Simulation summary

Q: What does DFT (PBEsol) give for In(SH)S (Pmn2_1, orthorhombic)?
A: The k²_max (thickness-shear mode) is 24.6 %, the largest thin-film transverse piezoelectric coefficient e31,f is 1.82 C/m2 and the maximum piezoelectric energy-harvesting FOM (e31,f)²/(ε_0ε_r) is 15.5 GPa.

Task: estimate the r2SCAN meta-GGA result for GaPO4 (C2221).
Answer: k²_max (thickness-shear mode) 5.0 %, largest thin-film transverse piezoelectric coefficient e31,f 0.33 C/m2 and maximum piezoelectric energy-harvesting FOM (e31,f)²/(ε_0ε_r) 2.5 GPa

Task: estimate the DFT (PBEsol) result for Li2SO4·H2O (P1, triclinic).
Answer: k²_max (thickness-shear mode) 17.2 %, largest thin-film transverse piezoelectric coefficient e31,f 0.55 C/m2 and maximum piezoelectric energy-harvesting FOM (e31,f)²/(ε_0ε_r) 5.6 GPa

Q: What does r2SCAN meta-GGA give for LaTiTaO6 (P2_12_12_1, orthorhombic)?
A: The k²_max (thickness-shear mode) is 0.2 %, the largest thin-film transverse piezoelectric coefficient e31,f is 0.49 C/m2 and the maximum piezoelectric energy-harvesting FOM (e31,f)²/(ε_0ε_r) is 0.3 GPa.